Q: What does LAK give for rhombohedral As2S2Se (space group R3m, No. 160)?
A: The mean electron effective mass is 0.19 m_e.

Q: What does r²SCAN give for rhombohedral Sc3AlO6 (space group R3, No. 146) (remark: doubtful)?
A: The mean electron effective mass is 2.36 m_e.